First-principles data

| Formula | Space group | Case | Method | Remark | Substitution energy [eV] |
|---|---|---|---|---|---|
| trigonal intermetallic Hf2Pd3In | P-3m1, No. 164 | Mg dopant on an In site, 1 of 6 replaced | r2SCAN | - | 0.09 |
| rhombohedral InGa2B2P5 | R3m, No. 160 | Te dopant on a P site (site 5 of 5), 1 of 15 replaced | MS-B86bl | doubtful: it includes the strain energy of another functional's geometry | 2.02 |
| pyrite-type GeN2 | Pa-3 | C substituting for N, 1 in 16 | LDA | doubtful: it includes the strain energy of another functional's geometry | 2.24 |
| tetragonal intermetallic Mg2HfPd9 | P4/mmm, No. 123 | Zn dopant on a Mg site, 1 of 4 replaced | PBEsol | - | 0.62 |
| tetragonal intermetallic In6GaBi | P4/mmm, No. 123 | Sn dopant on an In site (next to 4 Ga and 8 In), 1 of 24 replaced | LDA | doubtful: it includes the strain energy of another functional's geometry | 0.43 |
| Hf4TiC5 | I4/m | Ta substituting for Ti, 1 in 4 | r2SCAN+SOC | doubtful: it includes the strain energy of another functional's geometry | -0.12 |
| HfZrTi2N4 | R-3m | W substituting for Hf, 1 in 4 | MACE-MPA-0 (machine-learned potential) | - | 3.28 |
| Mg3Cd2HgS6 | P3m1 | Au substituting for Hg, 1 in 4 | HSE06 | doubtful: it includes the strain energy of another functional's geometry | 1.63 |
| Ra2ScCuO4 | P4/mmm | Sn substituting for Sc, 1 in 4 | PBEsol | - | 6.05 |
| monoclinic ordered In0.5Al0.5S | C2/m, No. 12 | Cl dopant on a S site (2-fold site), 1 of 16 replaced | PET-OMat-S (machine-learned potential) | - | -0.57 |
| tetragonal ordered In0.5Al0.5Bi | I-42d, No. 122 | Ge dopant on an In site, 1 of 8 replaced | PBEsol+D3(BJ) | doubtful: it includes the strain energy of another functional's geometry | 0.65 |
| hexagonal yttrium disilicide | - | Pt dopant on a Si site, 1 of 16 replaced | PET-OMAD-S (machine-learned potential) | - | -2.81 |
| cubic beryllium zinc sulfide BeZn3S4 | P-43m, No. 215 | Ga dopant on a Zn site, 1 of 12 replaced | LDA | doubtful: it includes the strain energy of another functional's geometry | 1.88 |
| NbMoSn2S8 | Pmm2 | Ga substituting for Sn (site 2 of 2), 1 in 4 | rVV10 | - | 0.41 |
| orthorhombic intermetallic Co3Cu2Al8 | Cmmm, No. 65 | Fe dopant on a Co site (8-fold site), 1 of 6 replaced | r2SCAN | - | 1.15 |
| hexagonal Bi2Si3O9 | P6_3/m, No. 176 | W dopant on a Si site, 1 of 6 replaced | PBEsol | - | 5.09 |
| rhombohedral ordered Cs0.2Rb0.8I | R-3m, No. 166 | Tl dopant on a Rb site (site 2 of 2), 1 of 12 replaced | HSE06 | - | 1.84 |
| chalcopyrite zinc silicon arsenide | - | Mg dopant on a Zn site, 1 of 10 replaced | PET-MAD-S 1.6 (machine-learned potential) | - | -0.37 |
| Hf2VC3 | I4/mmm | P substituting for C (next to 2 Hf and 4 V), 1 in 15 | PBEsol | - | -0.70 |
| MgGeAs2 | I-42d | Ga substituting for Ge, 1 in 8 | vdW-DF3-opt1 | - | 0.15 |
| chalcopyrite silver aluminium telluride | - | Ta dopant on an Al site, 1 of 8 replaced | r2SCAN+D3(BJ)-ATM | - | 2.45 |
| NiAu3 | P4/mmm | Ag substituting for Au (next to 12 Au), 1 in 24 | vdW-DF-C09 | doubtful: it includes the strain energy of another functional's geometry | -0.14 |
| tetragonal intermetallic HfNb2Al2 | P4/mbm, No. 127 | Hg dopant on an Al site, 1 of 12 replaced | LDA | doubtful: it includes the strain energy of another functional's geometry | 1.03 |
| L12 PdCu3 | - | Lu dopant on a Pd site, 1 of 8 replaced | r2SCAN | - | 0.36 |